DFT results

Q: What does the study of a defect (r2SCAN+rVV10, against HSE06's band edges) give for the P interstitial in tetragonal CdSb4Sn2Zn (space group I-4)?
A: The defect formation enthalpy at mid-gap E_F under the growth conditions most favourable to the defect is 2.53 eV and the midgap interstitial formation energy E_form relative to the elemental phase is 2.16 eV.

Q: What does the study of a defect (r2SCAN, against HSE06's band edges) give for a Mn atom occupying an In lattice site in tetragonal AlIn2P3 (space group I-4m2)?
A: The defect formation enthalpy at mid-gap E_F under the growth conditions most favourable to the defect is 0.50 eV and the mid-gap defect formation energy minimised over sites and allowed chemical potentials is 0.50 eV.

Task: estimate the the study of a defect (r2SCAN+rVV10, against HSE06's band edges) result for the Cd interstitial in beta-InSe (space group P6_3/mmc).
Answer: defect formation enthalpy at mid-gap E_F under the growth conditions most favourable to the defect 0.76 eV and midgap interstitial formation energy E_form relative to the elemental phase 0.61 eV

Q: What does the study of a defect (r2SCAN, against HSE06's band edges) give for the Au interstitial in α-MoO4Zn?
A: The defect formation enthalpy at mid-gap E_F under the growth conditions most favourable to the defect is 1.38 eV and the formation energy of interstitial Au at mid-gap, referenced to elemental Au is 1.38 eV.

Q: What does the study of a defect (r2SCAN, against HSE06's band edges) give for interstitial Br in anatase TiO2 (space group I41/amd)?
A: The defect formation enthalpy at mid-gap E_F under the growth conditions most favourable to the defect is 5.21 eV and the midgap interstitial formation energy E_form relative to the elemental phase is 4.13 eV.

Task: estimate the the study of a defect (r2SCAN+rVV10, against HSE06's band edges) result for a B atom occupying a C lattice site in orthorhombic C3S2 (space group Cmce).
Answer: defect formation enthalpy at mid-gap E_F under the growth conditions most favourable to the defect 1.15 eV

Q: What does the study of a defect (r2SCAN+rVV10, against HSE06's band edges) give for a Si atom occupying a P lattice site in triclinic AgP15 (space group P-1)?
A: The defect formation enthalpy at mid-gap E_F under the growth conditions most favourable to the defect is 0.95 eV.

Q: What does the study of a defect (r2SCAN+rVV10, against HSE06's band edges) give for the S interstitial in In2Te5(II)?
A: The defect formation enthalpy at mid-gap E_F under the growth conditions most favourable to the defect is 1.13 eV and the midgap interstitial formation energy E_form relative to the elemental phase is 0.48 eV.